formula & symmetry & system & functional & remark & result \\
\hline
aqueous-phase peracetic acid oxidation of the Si-Ge bond in a SiF$_3$-Ge(GeH$_3$)$_3$ cluster representing SiGe & - & with 3 extra water molecules treated explicitly, 1 mol L⁻¹ etchant, oxidation via a multistep mechanism & ωB97M-V/SMD//B3LYP-D4 & this method missed its lab check & G$_{rel}$ of the reactant complex (RC) at 25 °C, with the infinitely separated reactants set to zero 24.9 kJ/mol; Gibbs energy of activation for TS1 measured from the separated reactants (Si-O formation and H transfer, 25 °C) 37.2 kJ/mol; ΔG for forming the first intermediate, an adduct, from the separate reactants at 25 °C 26.7 kJ/mol; Gibbs free energy of TS2 (Si–O bond formation) relative to the separated reactants at 25 °C 53.5 kJ/mol; relative Gibbs energy of the adduct INT2 (25 °C, separated reactants as zero) 23.4 kJ/mol; Gibbs energy of the third transition state relative to the separated reactants (Ge-O forms, Si-Ge breaks and O-O breaks, 25 °C) 44.4 kJ/mol \\
first intermediate in Si–O bond rupture by aqueous OH⁻ attack on a SiF$_3$–OSi(OH)$_3$ cluster representing SiO$_2$ & - & 6 further explicit waters, etchant at 1 mol/L, associative path; at this point: adduct & ωB97M-V/SMD//B3LYP-D4 & - & Si–O(leaving group) Wiberg bond index 0.73; IAO partial charge of the central Si 2.03 e; charge of the departing O atom in the intrinsic atomic orbital basis -1.03 e \\
bixbyite indium oxide & - & In-site Tc (Tc$_\text{In}$), In site with 6 O ligands, mean bond length 2.19 Å, net spin moment 2 μB when the charge is +2 and 3 μB when it is +1, metastable geometry at charge +1 & HISS + one-dimensional multiphonon theory with HSE06 coupling & other routes probably dominate; such values missed their lab check badly, and real capture can be far faster & σ$_n$(T = 300 K) for direct multiphonon capture of an electron at a defect of charge +2 4.4e-18 cm² \\
the reaction Si2H6* → 2 SiH3* on Si-terminated TaSi2(10-12) precovered with 15.7 F per nm² & - & 1.53 nm² cell & harmonic transition-state theory on rev-vdW-DF2 & this method missed its lab check on clean surfaces' barriers; the surface itself rearranges; the layer rearranges into a lower form than its reference; it may split as it lands; the layer has a lower arrangement that the search missed; the barrier may be too high, as the path starts above the reactants' lowest state; counts from the reactant's rearranged layer; the top may be too high, as its layer is in a higher form than the reactant's; the search may have missed a lower arrangement of the layer; may include a further rebuilding of the surface; a lower path, on which other bonds change too, may exist & decadic logarithm of the forward rate coefficient in s⁻¹ at 200 °C -6.6; decadic logarithm of the forward rate coefficient in s⁻¹ at 300 °C -3.3; decadic logarithm of the forward rate coefficient in s⁻¹ at 400 °C -1.1 \\
substitutional lanthanum at the Hf site in the 180° polarization domain wall lying on (010) in Pca2_1 HfO$_2$ & - & polar layers in register with the tetragonal pattern kept, -2% biaxial strain normal to the polar axis, -1 charge state, defect at non-polar parent-cell coordinates (0, 0, 0), one defect per 52 Å² wall area, wall motion without O leaving its cation tetrahedron & LDA on r2SCAN+rVV10 geometries & not checked against measurements; the wall slides freely from some places; uncorrected for its images' field, which can attract the wall & overall DW propagation barrier across the defect site (easier direction) 0.505 eV; highest overall energy barrier for domain-wall motion past the defect in the harder direction 0.923 eV \\
GeH$_4$ on hydroxyl-covered rutile SnO$_2$ (110) with μ1-OH and bridging OH densities of 4.7 and 4.7 nm⁻², respectively & - & molecularly adsorbed at 0.78 per nm² & HSE06-D3//r2SCAN+rVV10 & not checked against measurements; depends on the slab's thickness & E$_{ad}$ (negative values indicate attraction to the surface) -0.31 eV \\
amorphous In-Zn oxide (In:Zn = 1:1) & - & O atom (neighbours Zn at 1.99 Å (which has 4 O), In at 2.10 Å (6 O), In at 2.23 Å (6 O), In at 2.28 Å (5 O)), defect-free, quenched sample 5, 1 eV broadening, energy scale calibrated to ZnO's measured peak & r2SCAN with half a core hole & not checked against measurements; a learned potential made the glass & X-ray absorption cross-section σ at O K-edge peak 1 of 2 1.20 Mb; X-ray absorption cross-section σ at the 2nd of 2 O K-edge peaks 0.94 Mb \\
SiO2 on Si(001) under 1.5% biaxial tension & - & Si atom (bonded to 1 H at 1.60 Å and 3 Si at 2.35 to 2.36 Å; bonded to the added H; 8.5 Å into the Si from the other interface) at interstitial H (charge +1; 8.2 Å into the Si from the interface) in a stack & HSE06 & one small model of the interface & IAO partial charge on Si in the ground state 0.23 e \\
As vacancy near the interface of Al$_2$O$_3$ on an As-terminated In$_{0.5}$Ga$_{0.5}$As(001) surface & - & In$_{0.5}$Ga$_{0.5}$As side of interface 1 (upper As-terminated (001) face, against Al$_2$O$_3$), 3.8 Å deep, coordinated by 2 Ga + 2 In & HSE06 & one site in one model & total spin magnetization in charge state 0 1 μB; shortest Ga-In distance across the vacancy in charge state 0 2.93 Å; max. Hirshfeld spin per atom (Ga, q = 0) 0.20 μB \\
InGaZnO$_4$ with an amorphous structure & - & O atom (bonded to 2 In, 1 Ga and 1 Zn; 3.32 Å from the defect) at an O vacancy with one H 2.6 Å away (charge -1; as H on metal; the missing O was bonded to 1 In, 1 Ga and 1 Zn; the metals nearest to the vacant site are In at 1.5 Å, Ga at 1.6 Å, Ga at 2.6 Å, Ga at 3.5 Å and Ga at 3.6 Å) & r²SCAN & not checked against measurements; a learned potential made the glass; the structure isn't a minimum in HSE06; metals trap two of the electrons, and in HSE06 such forms are almost never as stable as charge +1; without the cell's charged background, about 0.2 eV higher per unit of positive charge; with the core hole its sign may differ & initial-state O 1s core-level binding energy shift relative to the O average in the defect-free film -0.04 eV; O 1s BE shift (initial state only, same atom, defective minus pristine) -0.09 eV \\
quartz (silica) & No. 154 & Sn–S complex (Sn$_\text{Si}$–S$_\text{O}$), charge -1, spin 1/2, about C1 symmetry, nucleus: Si with 4 O at 1.57 to 1.63 Å, 3.37 Å from the atom with the most spin & PBEsol on HSE06 geometries & - & N↑ − N↓ in the atom's Voronoi cell 0.002 electrons \\
zircon-type hafnium silicate & - & vacancy–Ti complex (V$_\text{O}$–Ti$_\text{Hf}$), charge -1, spin 1/2, about Cs symmetry, nucleus: O with 1 Si at 1.61 Å, 1 Ti at 2.11 Å and 1 Hf at 2.20 Å, 2.11 Å from the atom with the most spin & PBEsol on HSE06 geometries & - & Fermi contact hyperfine coupling a$_{iso}$ of ¹⁷O 6.47 MHz; A$_{dip}$(¹⁷O) (A∥ = A$_{iso}$ + 2A_dip) -1.75 MHz; ¹⁷O quadrupole coupling constant 2.88 MHz; N↑ − N↓ in the atom's Voronoi cell 0.019 electrons \\
BN & F-43m & vanadium (V, which isn't a vacancy) on B's site, charge -1, spin 3/2, about C3v symmetry, nucleus: V with 4 N at 1.85 to 1.86 Å, part of the defect and with the most spin & HSE06 & transition-metal guests' couplings missed their lab check; the orbital term is left out, and may be large & dipolar ⁵¹V hyperfine coupling T (A∥ = a$_{iso}$ + 2T) 19.4 MHz \\
gaseous GaMe2Br & - & name: bromodimethylgallium & binary-encounter-Bethe (BEB) theory on G0W0 levels//ωB97X-D3(BJ) & this method missed its lab check & total electron ionization (EI) cross-section maximum 13.8 Å² \\
hydroxylated monoclinic HfO2(-111), with 2.3 terminal OH, 2.3 bridging OH and 2.3 H2O per nm² & - & surface O atom (bonded to H and Hf, and to Mg of the adsorbate; 0.2 Å below the adsorbate-free surface's top heavy atom) beside the adsorbed product of the step O-H* + MgCp2 → O-Mg(C5H5)* + CpH, coverage 0.76 per nm² & HSE06 ΔSCF on r2SCAN+rVV10 geometries & its lab check passed, but had no case like this; the product may have lower forms & binding energy E$_b$ of the oxygen 1s level with respect to the vacuum level of the surface without adsorbates (calibrated to one measured line) 536.22 eV; O 1s binding energy shift relative to the substrate peak 1.50 eV \\
uncovered (110) face of molybdenum & - & surface Mo atom (bonded to 10 Mo, and to 2 C and Co of the adsorbate; 0.1 Å below the adsorbate-free surface's top heavy atom; one of 2 alike) beside intact adsorbed dicobalt hexacarbonyl tert-butylacetylene, adsorbed at an areal density of 0.65/nm² & PBEsol ΔSCF on r2SCAN+rVV10 geometries & its lab check passed, but had no case like this; partly dissociated, with a bond stretched by over 18% & E$_B$(Mo 3d5/2) (E$_F$ = 0, calibrated to one experimental line) 227.40 eV; Mo 3d5/2 binding energy shift relative to the substrate peak -0.50 eV \\
amorphous In-Ga-Zn oxide (In:Ga:Zn = 1:1:2) & - & O atom (bonded to 1 Ga and 3 Zn; 3.41 Å from the defect) at interstitial H (charge -1; as a hydroxyl; nearest metals Zn at 2.5 Å, Ga at 2.5 Å, Zn at 2.6 Å, Ga at 2.7 Å and Zn at 2.8 Å) & LAK on r2SCAN geometries & such values missed their lab check; a learned potential made the glass; metals trap two of the electrons, and in HSE06 such forms are almost never as stable as charge +1; includes a lasting rearrangement of the glass & NQCC C_Q for ¹⁷O 2.85 MHz \\
an extra Pt atom in amorphous Ru37Ta37N26 & - & relaxed from the largest voids, mean over sites & RPBE on r2SCAN geometries & not checked against measurements; a learned potential made the glass & solution energy referenced to bulk Pt 0.29 eV \\
the aqueous conversion of [Ba(C6H6O7)(H2O)8] (distorted bicapped square antiprismatic, singlet, ligand bound by 1 alcohol OH and 1 carboxyl O, protonated at carboxyl O and coordinated alcohol O) to [Ba(C6H6O7)(H2O)5] (pentagonal bipyramidal, singlet, ligand bound by 2 carboxyl O, protonated at alcohol O and carboxyl O) & - & balanced by liquid water; ligand, in any protonation state: citrate & LC-ωPBE-D3(BJ)/SMD//B3LYP-D4 with no outer waters & not checked against measurements & ΔG°(25 °C) -35.2 kJ/mol \\
MgZnO2 (Pmc21) with W on 3.12% of the Mg sites (6.6×10²⁰ cm⁻³) & - & ordered alloy, periodic array of neutral dopants, at the undoped r2SCAN lattice, site symmetry m, no spin-orbit coupling & TASK on r2SCAN geometries & the same calculation in HSE06 missed its lab check; another form is close in energy, and other methods may prefer it & calculated band gap change of the undoped host at the same electron concentration in a jellium background -0.048 eV; optical band gap widening (undoped host, same electron concentration, jellium background) 0.652 eV; optical mass of the pristine host at the same free-electron density with compensating jellium 0.456 m_0; unscreened ħω_p (undoped host, same electron count, jellium background) 1.41 eV \\
aqueous Sc-N scission with OH⁻ as the etching species (ScCl$_2$(H$_2$O)-NHSc(OH)$_2$(H$_2$O) cluster for ScN) & - & microsolvated by 3 additional H2O, c(etchant) = 1 mol/L, bond hydrolysis & PBE0-D3(BJ)/SMD//B3LYP-D4 & this method missed its lab check; includes the metal's uptake of water; the metal may hold too few waters; forms with a further bridge, which can be much lower, were left out & G$_{rel}$ of the reactant complex (RC) at 25 °C, with the infinitely separated reactants set to zero -105.5 kJ/mol; free energy of the activated complex relative to the isolated reactants, Sc-N rupture and H transfer, 25 °C -49.7 kJ/mol; G$_{rel}$ of the product complex (25 °C, reference: infinitely separated reactants) -158.6 kJ/mol \\
InP (indium phosphide) & No. 216 & Be on In's site at the P core of the perfect 60° dislocation, Burgers vector 1/2⟨110⟩, line along ⟨110⟩, glide plane (111), core structure: glide set, with a 5/7 ring and a single period, one defect per 16.7 Å of line & HSE06 on r2SCAN geometries & not checked against measurements & stable q (core site, E$_F$ 63% of the way from VBM to CBM) 1 e; equilibrium charge state q in the bulk for E$_F$ = E$_{VBM}$ + 63% of E$_g$ -1 e \\
interstitial hydrogen near the interface between amorphous Al$_2$O$_3$ and the underlying amorphous Si$_3$N$_4$ & - & 4.6 Å from interface 1 in a-Al$_2$O$_3$, bonded to 1 O for q = +1 and to 1 Al for q = -1, E$_F$ at the VBM of a-Si$_3$N$_4$, relative to H$_2$ molecules & r²SCAN & one site in one model; not checked against measurements & formation energy for a defect charge of -1 0.81 eV \\
Si(110) slab with H atoms on the remaining surface sites & - & band of the symmetric C-H stretch of CH3 bonded to Si (mixed with the symmetric C-H stretch of CH3 bonded to Ga; one mode per cell) at the reacting site after the step Ga(CH3)3(g) → Ga(CH3)2* + CH3* (at two bonded surface atoms (bare Si and bare Si)), cell area 1.3 nm² & PBEsol & not checked against measurements; the product may have lower forms & IR band intensity per simulation cell (electric field along the surface normal) 2.4 km/mol \\
HfZrO4 & Pc & Al on Zr's site next to Y on Hf's site, polar orthorhombic phase, Hf and Zr in alternate (001) planes, charge -1, spin 1/2, about C1 symmetry, nucleus: O with 2 Zr at 2.02 to 2.26 Å and 1 Hf at 2.14 Å, 2.59 Å from the atom with the most spin & HSE06 & this charge is never the stable one & l = 1 component of the spin population in the atom's PAW sphere 0.064 electrons \\
TaN & No. 189 & gold-on-nitrogen substitution, rich limits set by the pure elements or spontaneous vacancies, ignoring other compounds & RPBE on r2SCAN geometries & not checked against measurements; may not be converged with the cell's size & Au impurity formation energy in the Ta-rich limit, referenced to bulk Au 6.65 eV; Au impurity formation energy in the N-rich limit, referenced to bulk Au 8.61 eV \\
a shorted capacitor of wurtzite Al0.67Sc0.33N (0001) between Pt(111) electrodes & - & 8 cation planes thick, ordered alloy with zigzag chains of the rarer cation, fcc Pt strained to fit the film, abrupt single-domain model, polarized from bottom to top, with one added H atom in the bottom electrode, one per 55 Å², neutral cell, planes counted from the interface that the polarization points away from & r2SCAN+rVV10 & not checked against measurements & out-of-plane component of the cation–anion relative polar displacement for cation layer 7 0.51 Å; out-of-plane component of the cation–anion relative polar displacement for cation layer 8 0.56 Å \\
gaseous Te(CF3)2 & - & name: bis(trifluoromethyl)tellurium & binary-encounter-Bethe (BEB) theory on G0W0 levels//ωB97X-D3(BJ) & not checked against measurements & total cross section for ionization by electron impact at 10 eV 0.0918 Å²; total cross section for ionization by electron impact at 12 eV 0.512 Å²; total cross section for ionization by electron impact at 15 eV 1.38 Å²; total cross section for ionization by electron impact at 20 eV 3.34 Å²; total cross section for ionization by electron impact at 30 eV 7.56 Å²; total cross section for ionization by electron impact at 50 eV 11.9 Å² \\
amorphous In-Ga-Zn oxide (In:Ga:Zn = 10:1:1) & - & H atom (neighbours Zn at 1.78 Å (which has 5 O), In at 1.92 Å (6 O); nearest O at 2.50 and 2.57 Å) at interstitial H (charge -1; as H on metal; nearest metals Zn at 1.8 Å, In at 1.9 Å, In at 2.9 Å, In at 3.3 Å and In at 3.4 Å) & LAK on r2SCAN geometries & such values missed their lab check, which had only other elements; a learned potential made the glass; the structure isn't a minimum in HSE06; usually not the lowest form at this charge & ²H quadrupole coupling constant C_Q 0.039 MHz; η$_Q$ 0.55 \\
Re migration in bulk Ru & - & - & r²SCAN & this method missed its lab check & E$_a$ (diffusion, incl. any defect formation) 5.30 eV \\
MoF$_5$* + H* → MoF$_4$* + HF* on the Mo/N-terminated β-Mo$_2$N(001) surface & - & - & harmonic transition-state theory on optB88-vdW//rev-vdW-DF2 & the same calculation in rev-vdW-DF2 missed its lab check on barriers; the path's real top is probably higher; only an estimate, as no saddle converged & log10 of the forward rate constant in site⁻¹ s⁻¹ at 200 °C and unit coverages -3.9; log10 of the forward rate constant in site⁻¹ s⁻¹ at 300 °C and unit coverages -0.8; log10 of the forward rate constant in site⁻¹ s⁻¹ at 400 °C and unit coverages 1.4 \\
protonolysis reaction Hf(OH)$_2$F$_2$(g) + H$_2$O(g) → Hf(OH)$_3$F(g) + HF(g) & - & - & collision-limit rate theory on PBE0-D3(BJ)//ωB97X-D3(BJ) & the same calculation in ωB97M-V missed its lab check on rates; no saddle was found, and the real rate may be far lower & common logarithm of an upper bound on the second-order rate coefficient in cm³ molecule⁻¹ s⁻¹ at 100 °C in the infinite-pressure limit -16.3; common logarithm of an upper bound on the second-order rate coefficient in cm³ molecule⁻¹ s⁻¹ at 200 °C in the infinite-pressure limit -14.7; common logarithm of an upper bound on the second-order rate coefficient in cm³ molecule⁻¹ s⁻¹ at 300 °C in the infinite-pressure limit -13.7; common logarithm of an upper bound on the second-order rate coefficient in cm³ molecule⁻¹ s⁻¹ at 400 °C in the infinite-pressure limit -12.9 \\